Computed values

- H interstitial near the Si(001) interface with HfO₂, 0.1 Å into the amorphous HfO2 from interface 2, the lower (001) face of Si against HfO2, bonded to 2 Si at charge +1, bonded to 1 Si at charge -1, Fermi level at the VBM of Si, against H2 molecules: r2SCAN (remark: one site in one model; not checked against measurements) E_f (q = +1) 0.49 eV, E_f (q = -1) 0.83 eV
- oxygen vacancy (V_O) in the vicinity of the GeO₂/Ge(110) interface, 3.3 Å inside amorphous GeO₂ from interface 1, site with 2 bonds to Ge, EF set at EV of Ge, exchange with O₂ molecules: HISS (remark: one site in one model; not checked against measurements) E_f (q = 0) 3.05 eV